Computed values

Compound & Case & Theory & Remark & Result \\
\hline
amorphous gallium zinc oxide with an atomic Ga:Zn ratio of 5:1 & O atom (bonded to 3 Ga; to 4 Ga without the defect; 2.82 Å from the defect) at an O vacancy holding one H (charge -1; as H on metal; the missing O was bonded to 3 Ga and 1 Zn; nearest metals Ga at 1.6 Å, Ga at 1.7 Å, Ga at 2.3 Å, Zn at 2.6 Å and Ga at 3.4 Å) & LAK on r2SCAN geometries & such values missed their lab check; a learned potential made the glass; metals trap two of the electrons & oxygen-17 quadrupolar coupling C_Q -3.48 MHz \\
amorphous Ga-Zn oxide (Ga:Zn = 1:1) & O atom (bonded to 2 Ga and 1 Zn; 3.67 Å from the defect) at an O vacancy (charge +2; the missing O was bonded to 2 Ga and 1 Zn; nearest metals Zn at 2.0 Å, Ga at 2.2 Å, Ga at 2.9 Å, Zn at 3.3 Å and Ga at 3.5 Å) & r²SCAN & such values missed their lab check; a learned potential made the glass & oxygen-17 quadrupolar coupling C_Q -4.86 MHz; quadrupole asymmetry parameter η 0.64 \\
amorphous 2:3:1 indium-gallium-zinc oxide & O atom (bonded to 3 Ga; 2.25 Å from the defect) at interstitial H (charge -1; as H on metal; nearest metals Ga at 1.6 Å, Ga at 2.3 Å, Ga at 2.5 Å, Ga at 2.7 Å and Ga at 3.0 Å) & LAK on r2SCAN geometries & such values missed their lab check; a learned potential made the glass; usually not the lowest form at this charge & oxygen-17 quadrupolar coupling C_Q 5.14 MHz \\
amorphous indium zinc oxide with an atomic In:Zn ratio of 5:1 & O atom (bonded to 3 In; 3.15 Å from the defect) at an O vacancy (charge 0; the missing O was bonded to 2 In and 2 Zn; nearest metals In at 1.6 Å, Zn at 1.9 Å, In at 2.2 Å, Zn at 2.7 Å and In at 3.8 Å) & LAK on r2SCAN geometries & such values missed their lab check; a learned potential made the glass; it may ionize in a larger cell & oxygen-17 quadrupolar coupling C_Q 2.53 MHz \\
amorphous indium gallium oxide with an atomic In:Ga ratio of 2:1 & O atom (bonded to 1 In and 2 Ga at 1.84 to 2.18 Å), melt-quench model no. 8, without defects & r2SCAN with semicore states & such values missed their lab check; a learned potential made the glass & oxygen-17 quadrupolar coupling C_Q -3.85 MHz \\
amorphous indium gallium oxide with an atomic In:Ga ratio of 3:1 & O atom (bonded to 3 In; 2.97 Å from the defect) at an O vacancy holding one H (charge +1; as H on metal; the missing O was bonded to 3 In; nearest metals In at 2.2 Å, In at 2.5 Å, In at 2.6 Å, In at 2.8 Å and Ga at 3.0 Å) & r²SCAN & such values missed their lab check; a learned potential made the glass & oxygen-17 quadrupolar coupling C_Q 4.98 MHz; quadrupole asymmetry parameter η 0.33 \\
amorphous Ga-Zn oxide (Ga:Zn = 1:2) & O atom (bonded to 4 Zn at 1.96 to 2.09 Å), defect-free, quenched sample 3 & r2SCAN with semicore states & such values missed their lab check; a learned potential made the glass & oxygen-17 quadrupolar coupling C_Q -1.59 MHz \\
amorphous 1:3:2 indium-gallium-zinc oxide & O atom (bonded to 2 Ga and 1 Zn; 2.24 Å from the defect) at interstitial H (charge -1; as a hydroxyl; nearest metals Ga at 2.4 Å, Ga at 2.7 Å, Ga at 2.7 Å, In at 2.7 Å and In at 2.8 Å) & LAK on r2SCAN geometries & such values missed their lab check; a learned potential made the glass; metals trap two of the electrons, and in HSE06 such forms are almost never as stable as charge +1 & oxygen-17 quadrupolar coupling C_Q 4.06 MHz \\